First-principles data

| formula | space group | system | method | remark | result |
|---|---|---|---|---|---|
| CoFe₃ | P4/mmm | - | WC | - | density of states within about 0.2 eV of the Fermi energy 0.714 states/eV per atom; average band velocity magnitude at EF 2.836 10⁵ m/s; spin polarization ratio near the Fermi energy 15.11 %; maximum spin magnetic moment on a single atom 2.532 Bohr magnetons |
| Li3Au3PAs | P3m1 | - | r²SCAN+rVV10 | - | density of states within about 0.2 eV of the Fermi energy 0.097 states/eV per atom |
| TaWCo6 | P-6m2 | +1.5% biaxial strain in the (11-20) plane | DFT-PBEsol | - | density of states within about 0.2 eV of the Fermi energy 0.984 states/eV per atom; E_strained − E_unstrained 8.870 meV per atom; mean biaxial stress (tension positive) 8.092 GPa |
| RuNiAl₃ | I4mm | - | DFT-PBEsol | - | density of states within about 0.2 eV of the Fermi energy 0.322 states/eV per atom |
| LaRhGa3 | I4mm | - | rev-vdW-DF2 | - | density of states within about 0.2 eV of the Fermi energy 0.609 states/eV per atom |
| ThSi | Pm3̄m | - | r²SCAN+SOC | - | density of states within about 0.2 eV of the Fermi energy 1.263 states/eV per atom; average band velocity magnitude at EF 3.501 10⁵ m/s; energy relative to the Pnma phase 363.5 meV per atom |
| Pt₃SSe₅ | P3m1 | biaxially strained by +2% in the (0001) plane | rev-vdW-DF2 | - | density of states within about 0.2 eV of the Fermi energy 0.231 states/eV per atom; E_strained − E_unstrained 8.780 meV per atom; mean biaxial stress (tension positive) 3.426 GPa |
| CuSbF₄ | Cmmm | pressure: 8 GPa | PW91 | doubtful | density of states within about 0.2 eV of the Fermi energy 0.391 states/eV per atom |
| cubic MoC | Fm3̄m | - | DFT-r2SCAN | - | density of states within about 0.2 eV of the Fermi energy 0.621 states/eV per atom; average band velocity magnitude at EF 6.048 10⁵ m/s |
| AuCd | Pm3̄m | constrained to the AuZn lattice | SCAN | - | density of states within about 0.2 eV of the Fermi energy 0.210 states/eV per atom |
| NiAs-type MoN | P6₃/mmc | [0001] axis strained uniaxially by -2.4% | DFT-PBEsol | - | density of states within about 0.2 eV of the Fermi energy 0.437 states/eV per atom; average band velocity magnitude at EF 7.129 10⁵ m/s; E_strained − E_unstrained 12.61 meV per atom; σ_uniaxial (tensile > 0) -17.40 GPa |
| Ti₂AlCu | P4mm | constrained to the Ti₂CoCu lattice | AM05 | - | density of states within about 0.2 eV of the Fermi energy 0.890 states/eV per atom; average band velocity magnitude at EF 2.698 10⁵ m/s |
| ordered Hf₀.₄Zr₀.₂Ti₀.₄N | Imm2 | - | revTPSS | - | density of states within about 0.2 eV of the Fermi energy 0.342 states/eV per atom |
| Au₄In₃Sn | Pmm2 | - | revTPSS | doubtful: the k-mesh, or the interpolation on it, may be too coarse | density of states within about 0.2 eV of the Fermi energy 0.316 states/eV per atom |
| LiZnAuSn | F4̄3m | - | DFT-PBEsol | - | density of states within about 0.2 eV of the Fermi energy 0.237 states/eV per atom; average band velocity magnitude at EF 10.64 10⁵ m/s |
| WSe3 | P4/nmm | - | DFT-PBE | doubtful: it relaxed to a cell whose proportions differ from the given one's by over 8% | density of states within about 0.2 eV of the Fermi energy 0.301 states/eV per atom; elastic modulus C11 66.22 GPa; elastic modulus C12 40.25 GPa; elastic modulus C13 1.33 GPa; elastic modulus C33 3.39 GPa; elastic modulus C44 -0.75 GPa |
| InGa₂As₂Bi | P3m1 | constrained to the InGa₂As₂Sb lattice | DFT-PBE | - | density of states within about 0.2 eV of the Fermi energy 0.170 states/eV per atom |
| YBaCuFeO₅ | P4mm | - | DFT-PBE | - | density of states within about 0.2 eV of the Fermi energy 0.229 states/eV per atom; spin polarization ratio near the Fermi energy -7.98 %; maximum spin magnetic moment on a single atom 3.440 Bohr magnetons |
| Ba₃Al₂Si₂ | Immm | biaxially strained by +3% in the (100) plane | DFT-PBEsol | - | density of states within about 0.2 eV of the Fermi energy 0.516 states/eV per atom; E_strained − E_unstrained 13.02 meV per atom; mean biaxial stress (tension positive) 2.172 GPa |
| Heusler LiAg₂In | - | +2% strain along the [111] axis, no transverse cell relaxation | SCAN | - | density of states within about 0.2 eV of the Fermi energy 0.271 states/eV per atom; average band velocity magnitude at EF 12.78 10⁵ m/s |
| Cd₃PBi | Cmme | - | DFT-PBE | - | density of states within about 0.2 eV of the Fermi energy 0.364 states/eV per atom |
| ZrNbN₂ | P4/mmm | biaxially strained by -4.5% in the (001) plane | revPBE | - | density of states within about 0.2 eV of the Fermi energy 0.380 states/eV per atom; average band velocity magnitude at EF 8.961 10⁵ m/s; E_strained − E_unstrained 110.4 meV per atom; mean biaxial stress (tension positive) -38.10 GPa |
| CuBiOTe | P4/nmm | -1% biaxial strain in the (100) plane | DFT-PBEsol | - | density of states within about 0.2 eV of the Fermi energy 0.073 states/eV per atom; E_strained − E_unstrained 1.610 meV per atom; mean biaxial stress (tension positive) -1.271 GPa |
| Ga₂InBi₃ | P3̄m1 | - | DFT-PBE | doubtful: the k-mesh, or the interpolation on it, may be too coarse | density of states within about 0.2 eV of the Fermi energy 0.539 states/eV per atom |